Relaxed structures from a DFT study of the reaction CH3OH* → CH3* + OH* on Mo(110) precovered with 4.5 N(CH3)2 per nm²

They can include metastable forms and reference structures, such as a clean host or a free molecule. Learned potentials proposed many of the starting structures, and made any amorphous part.

A slab (C10H30Mo64N5), relaxed in rev-vdW-DF2 with the first 32 atoms held:
109
Lattice="10.9074 0 0 -3.6358 10.2836 0 0 0 25" pbc="T T F"
Mo 0 0 6
Mo 2.727 0 6
Mo 5.454 0 6
Mo 8.181 0 6
Mo -0.909 2.571 6
Mo 1.818 2.571 6
Mo 4.545 2.571 6
Mo 7.272 2.571 6
Mo -1.818 5.142 6
Mo 0.909 5.142 6
Mo 3.636 5.142 6
Mo 6.363 5.142 6
Mo -2.727 7.713 6
Mo 0 7.713 6
Mo 2.727 7.713 6
Mo 5.454 7.713 6
Mo 0.909 1.285 8.226
Mo 3.636 1.285 8.226
Mo 6.363 1.285 8.226
Mo 9.089 1.285 8.226
Mo 0 3.856 8.226
Mo 2.727 3.856 8.226
Mo 5.454 3.856 8.226
Mo 8.181 3.856 8.226
Mo -0.909 6.427 8.226
Mo 1.818 6.427 8.226
Mo 4.545 6.427 8.226
Mo 7.272 6.427 8.226
Mo -1.818 8.998 8.226
Mo 0.909 8.998 8.226
Mo 3.636 8.998 8.226
Mo 6.363 8.998 8.226
Mo 1.812 2.589 10.447
Mo 4.536 2.576 10.447
Mo -0.019 7.723 10.441
Mo -3.615 10.274 10.446
Mo -0.894 10.275 10.437
Mo 7.248 2.587 10.467
Mo 9.972 2.599 10.481
Mo -1.798 5.125 10.457
Mo 0.925 5.133 10.453
Mo 3.65 5.131 10.455
Mo 6.392 5.111 10.483
Mo 2.711 7.73 10.477
Mo 5.419 7.75 10.483
Mo 8.146 7.742 10.47
Mo 4.581 10.246 10.492
Mo 1.845 10.255 10.472
Mo 0.901 1.304 12.529
Mo 3.642 1.309 12.535
Mo 6.389 1.276 12.533
Mo 9.09 1.266 12.54
Mo -0.937 6.433 12.519
Mo 1.837 6.393 12.536
Mo 7.263 6.445 12.531
Mo 2.748 3.852 12.61
Mo 4.561 6.415 12.552
Mo 0.017 3.816 12.682
Mo 5.45 3.905 12.702
Mo -1.801 8.968 12.672
Mo 0.859 9.019 12.655
Mo 8.201 3.86 12.896
Mo 3.561 9.011 12.931
Mo 6.372 9.012 12.936
N 6.659 3.716 14.507
N -1.129 4.058 14.506
N 1.862 8.815 14.537
N -2.871 9.271 14.526
H 0.792 1.17 14.621
H -1.03 6.223 14.64
N 4.95 8.845 14.606
H 6.673 1.578 14.698
H 2.167 6.675 14.713
H 4.71 6.714 14.807
H 4.888 0.518 14.992
H 6.75 5.768 14.981
H 8.575 0.621 15.068
H 9.788 2.02 15.056
H 8.04 7.25 15.148
C 1.016 0.255 15.219
C 6.502 2.497 15.298
C -0.934 5.298 15.254
C 1.73 7.547 15.261
C 4.935 7.619 15.409
H 2.07 0.332 15.545
C -0.963 3.002 15.512
C 6.55 4.809 15.476
H 0.672 7.346 15.487
C -2.634 8.242 15.547
C 1.385 9.833 15.49
C 4.93 9.937 15.584
H 5.49 2.447 15.742
H 0.071 5.309 15.715
H 0.058 3.026 15.943
H 5.535 4.853 15.919
H 5.899 7.449 15.911
H -1.575 8.242 15.876
H 0.403 9.533 15.903
H 0.372 0.367 16.114
H 7.244 2.444 16.119
H -1.685 5.417 16.059
H 2.271 7.566 16.227
H 4.164 7.68 16.195
H 4.022 9.893 16.212
H 9.227 3.136 16.347
H 7.273 4.672 16.306
H 5.8 9.877 16.261
H 2.075 9.954 16.35
H 7.657 8.431 16.45
